- a-InGaZnO$_{4}$ cooled at a rate of 270 × 10¹² K/s, Zn atom (bonded to 4 O; 3.47 Å from the defect) at an O vacancy (charge 0; the missing O was bonded to 2 Ga and 1 Zn; nearest metals Zn at 1.6 Å, Ga at 1.8 Å, Ga at 1.8 Å, Zn at 3.2 Å and In at 3.4 Å): LAK on r2SCAN geometries (remark: such values missed their lab check; a learned potential made the glass) quadrupole coupling C_Q of ⁶⁷Zn 21.8 MHz